SnPt3SeS7 in Cm, neutral missing Pt atom (v_Pt) (site 1 of 3), 24-atom cell, chemical potentials of the pure elements; rVV10 (remark: doubtful: it relaxed to a cell whose proportions differ from the given one's by over 8%); formation energy: 3.5 eV
FePd2Ni in P2/m, neutral Ni-on-Pd antisite (next to 2 Fe, 4 Ni and 6 Pd), 32-atom cell, from the pure elements; r2SCAN+rVV10 (remark: doubtful: it includes the strain energy of another functional's geometry); formation energy: 0.0 eV
Pd5NbMg4 in P4/mmm, neutral missing Pd atom (v_Pd) (site 2 of 3), 40-atom cell, chemical potentials of the pure elements; rMS-RPBEl (remark: doubtful: it includes the strain energy of another functional's geometry); formation energy: 2.4 eV
Sc3Se in P1, neutral missing Sc atom (v_Sc) (14-fold site), Sc-rich environment, 32 atoms per supercell; r2SCAN; formation energy: 2.0 eV
ScSbSeTe2 in P1, neutral missing Sc atom (v_Sc) (site 3 of 3), 30-atom cell, chemical potentials of the pure elements; r2SCAN+rVV10 (remark: doubtful: the cell, or its vacuum, may be too small for this result); formation energy: 5.1 eV
NiIr3Si2 in P-4m2, neutral missing Ni atom (v_Ni), 24-atom cell, chemical potentials of the pure elements; r2SCAN; formation energy: 1.6 eV
Al4Ga2N3P3 in P3m1, neutral Cu interstitial defect (Cu_i), 48-atom cell, chemical potentials of the pure elements; PBEsol+D3(BJ) (remark: doubtful: it includes the strain energy of another functional's geometry); formation energy: 1.6 eV
Ni3Sc2Si in P6_3/mmc, neutral missing Sc atom (v_Sc), 36-atom cell, chemical potentials of the pure elements; r2SCAN; formation energy: 2.1 eV